Simulation summary

## parallel bilayer of Bi2Se3 on InSe in AbbA AbCaB stacking, bottom-up stacking notation, uppercase anions, strained into a commensurate 1×1 cell
r2SCAN+rVV10 results
remark: not checked against measurements
energy relative to AbbA BcAbC stacking: 95.12 meV per unit cell
vdW gap d_vdW (atomic plane to atomic plane): 3.787 Å
potential step ΔV (upper minus lower vacuum): -26.6 mV